Computed values

SrLaTeSe (R3m, rhombohedral), neutral v_Te, 28-atom simulation cell, with respect to the elemental phases
functional: r²SCAN+D3(BJ)-ATM
defect formation energy: 4.6 eV

In2Si2O7 (Fd-3m), Ga substituting for Si, 1 in 8
functional: HSE06 hybrid DFT
substitution energy E_sub: 5.3 eV